crystal  symmetry  method  result
Sr2Cu5F14  #15  r2SCAN  formation energy per atom -2.51 eV/atom
Ag6AuGa  #123  r2SCAN  Ag-4d N(EF) per eV per Ag atom 0.046; Au-5d N(EF) per eV per Au atom 0.062; Ga-4s N(EF) per eV per Ga atom 0.11; Ga-4p N(EF) per eV per Ga atom 0.53
Al2Se3  #9  r2SCAN  elastic stiffness constant C11 53.5 GPa; elastic stiffness constant C12 17.4 GPa; elastic stiffness constant C13 15.1 GPa; elastic stiffness constant C22 57.3 GPa; elastic stiffness constant C23 18.5 GPa; elastic stiffness constant C33 93.1 GPa
Sr2PtSnO6  P21/c  r2SCAN  theoretical electronic band gap 1.17 eV